hybrid DFT (HSE06) predicts that interstitial Ga near the interface of amorphous SiO2 on amorphous InGaZnO4 (model 2) (0.5 Å into the amorphous InGaZnO4 from interface 2, bonded to 5 O at charge +3, bonded to 1 In + 3 O at charge +1) (remark: one site in one model; the defect moves or rebonds away from this site; this method missed its lab check) has an isotropic In-115 hyperfine coupling of the atom with the most spin (charge state +2) of 9890.6 MHz. hybrid DFT (HSE06) predicts that an As vacancy near the interface of pseudomorphic In0.5Ga0.5As on InP(001) (0.8 Å into the In0.5Ga0.5As from interface 1, at a site bonded to 1 Ga + 3 In) (remark: one site in one model; this method missed its lab check) has an isotropic In-115 hyperfine coupling of the atom with the most spin (charge state +2) of 460.8 MHz.